Calculated properties

r2SCAN+rVV10 gives C2H12N6O8S2Zn in I-42d (remark: has imaginary modes; without LO-TO splitting) a highest-frequency Γ mode without LO–TO splitting of 3656 1/cm. PBEsol+U gives johannsenite (CaMnSi2O6) (remark: without LO-TO splitting) a highest-frequency Γ mode without LO–TO splitting of 1030 1/cm. r2SCAN predicts that Cu3PSe3S in #8 (remark: without LO-TO splitting) has a highest-frequency Γ mode without LO–TO splitting of 407 1/cm. r2SCAN gives Bi4CrS7 in #12 (remark: has imaginary modes; without LO-TO splitting) a highest-frequency Γ mode without LO–TO splitting of 319 1/cm. r2SCAN gives ordered Mg0.5Zn0.5GeO3 in #15 (remark: without LO-TO splitting) a highest-frequency Γ mode without LO–TO splitting of 842 1/cm. r2SCAN predicts that Lu2O2(O2) in #12 (remark: without LO-TO splitting) has a highest-frequency Γ mode without LO–TO splitting of 914 1/cm. r2SCAN+rVV10 predicts that As2S3O12 in #14 (remark: without LO-TO splitting) has a highest-frequency Γ mode without LO–TO splitting of 1388 1/cm. r2SCAN predicts that NdRu2P2 in #139 (remark: has imaginary modes; without LO-TO splitting) has a highest-frequency Γ mode without LO–TO splitting of 384 1/cm. r2SCAN gives strontium metavanadate in #15 (remark: without LO-TO splitting) a highest-frequency Γ mode without LO–TO splitting of 986 1/cm. r2SCAN+rVV10 predicts that Sn2As2Te5 in P-3m1 (remark: has imaginary modes; without LO-TO splitting) has a highest-frequency Γ mode without LO–TO splitting of 177 1/cm. r2SCAN gives Li6O(PO4)Br in F-43m (remark: without LO-TO splitting) a highest-frequency Γ mode without LO–TO splitting of 1033 1/cm. r2SCAN+U gives MgNiSiO4 in Pnma (remark: without LO-TO splitting) a highest-frequency Γ mode without LO–TO splitting of 981 1/cm.